First-principles data

Co4Ga3Mn (R-3m, No. 166), under biaxial strain of -1.2% in the (0001) plane by r2SCAN (remark: without LO-TO splitting) => highest phonon wavenumber at q = 0 (without LO–TO splitting) 291 cm-1
Mo3S4Te4Ti (P3m1, No. 156), uniaxially strained by +1% along [11-20], zero transverse strain by r2SCAN => electronic DOS in a window of about ±0.4 eV centered on the Fermi energy 0.319 states/eV per atom
At3BrHg2 (Cm, No. 8) by r²SCAN+D3(BJ) => heat of formation -0.54 eV atom⁻¹
Al4As2InP3 (I-4m2, No. 119) by HSE06 => V/N 22.4 A^3/atom
Y2NbVO8 (I-4) by r2SCAN => highest zone-center phonon frequency of the computed cell 823.3 cm-1
Cl5CuFr2 (P4/mmm, No. 123) by AM05 => theoretical energy band gap 0.00 eV
F6MoSr (P312, No. 149), under biaxial strain of -0.8% in the (11-20) plane by PET-OMat-S (machine-learned potential) => V/N 17.8 A^3/atom
HgMg3S4 (P-43m, No. 215), under 1 GPa by DD-RSH-CAM => theoretical energy band gap 3.63 eV
AsB5N4 (Imm2, No. 44) by GFN1-xTB (tight binding) => lowest ω_opt(Γ) (< 0 if imaginary) 218.3 cm-1
Ca2PdRh (Fm-3m) by r2SCAN (remark: doubtful: two programs disagree under PBEsol) => electron-phonon coupling strength λ 0.108
LiTaN2 (I-42d) by PBEsol => theoretical min. direct gap 2.461 eV
LiPt2Y (I4/mmm, No. 139) by PET-OMAD-S (machine-learned potential) => C44 42.75 GPa, polycrystalline Poisson's ratio ν (Hill average) 0.361, speed of sound (longitudinal, polycrystalline) 3.672 km s⁻¹, speed of sound (shear waves, polycrystal) 1.714 km s⁻¹, elastic Debye temperature θ_D 223.7 K
Ru3Pt2Ni (P4/mmm), +0.75% biaxial strain in the (100) plane by MACE-MPA-0 (machine-learned potential) (remark: without LO-TO splitting) => highest phonon wavenumber at q = 0 (without LO–TO splitting) 197 cm-1
InNb3 (P4/mmm, No. 123) by LDA (remark: doubtful) => mean Fermi speed 3.346 10⁵ m/s
Mg2Sc6Fe3Co (I4mm) by r2SCAN (remark: doubtful: the cells may be in different spin or electronic states, so their differences needn't come from the stated change) => electronic DOS in a window of about ±0.4 eV centered on the Fermi energy 0.635 states/eV per atom, highest zone-center phonon frequency of the computed cell 317.6 cm-1, E_mix (ref. MgSc3Co2 and MgSc3Fe2, both P4/mmm) 5.422 meV per atom
AlGe2InSr (P3m1, No. 156) by r2SCAN => lowest ω_opt(Γ) (< 0 if imaginary) 62.14 cm-1
Ca4ClHN2 (R-3m, No. 166) by PET-MAD-S 1.6 (machine-learned potential) => C44 37.31 GPa, polycrystalline Poisson's ratio ν (Hill average) 0.197, speed of sound (longitudinal, polycrystalline) 5.942 km s⁻¹, speed of sound (shear waves, polycrystal) 3.651 km s⁻¹, elastic Debye temperature θ_D 462.3 K
Cs2MoO2S2 (C2/c) by PBEsol (remark: without LO-TO splitting) => highest phonon wavenumber at q = 0 (without LO–TO splitting) 870 cm-1
Sc2TiMnAu8 (I4/mmm) by AM05 => electronic DOS in a window of about ±0.4 eV centered on the Fermi energy 0.384 states/eV per atom, spin polarisation in the vicinity of the Fermi level 4.83 %, maximum local spin moment 4.151 μ_B
S5SeZn6 (R3m, No. 160) by rev-vdW-DF2 (remark: doubtful: it includes the strain energy of another functional's geometry) => heat of formation -0.88 eV atom⁻¹
Br6CsLiRbRh (P3m1, No. 156), under biaxial strain of +3% in the (11-20) plane by r2SCAN (remark: without LO-TO splitting) => highest phonon wavenumber at q = 0 (without LO–TO splitting) 267 cm-1
inverse spinel magnesium orthostannate (Imma, No. 74) by rigid-ion Morse (force field) => relative energy E_rel (reference: Fd-3m structure) -85.44 meV per atom
Pt2Ti (I4/mmm, No. 139) by BLYP => heat of formation -0.88 eV atom⁻¹
Cs2F2H4K3Na (C2, No. 5) by PBEsol => lowest ω_opt(Γ) (< 0 if imaginary) -53.67 cm-1, one-third of the trace of the high-frequency dielectric tensor 2.709, n_∞ (orientational average) 1.646
CS2 (carbon disulfide) (R-3c, No. 167), under 8 GPa by B3PW91 => theoretical min. direct gap 3.077 eV
Y2Fe4Si3Ge (Amm2), +2.4% biaxial strain in the (001) plane by PBEsol => lowest ω_opt(Γ) (< 0 if imaginary) 121.3 cm-1
TiRh7 (Fm-3m), +1% biaxial strain in the (001) plane by GFN1-xTB (tight binding) => V/N 14.3 A^3/atom
Cd4Te5Zn (R3m, No. 160) by PBEsol => orientationally averaged effective hole mass (harmonic average) 0.148 m0, G_Hill 15.29 GPa, Hill-averaged Young's modulus 40.95 GPa, C11 65.68 GPa, C12 31.53 GPa
LiHF (C2/m) by PET-MAD-S 1.6 (machine-learned potential) => V/N 8.9 A^3/atom
MgMoTi2 (P4/mmm, No. 123) by r2SCAN => ρλ along the c-axis 18.13 10⁻¹⁶ Ω m²
Co4Cu2Ni3Pt3 (I4/mmm, No. 139) by LDA => net magnetization 0.81 μ_B/atom
AlPtTa (Imma, No. 74) by PBEsol => heat of formation -0.68 eV atom⁻¹